Calculated properties

Crystal, Symmetry, Case, Theory, Remark, Energy relative to the unstrained cell [meV/atom]
Cd3TeO6, P21/c, +3% biaxial strain in the (010) plane, PBEsol, doubtful, 11.85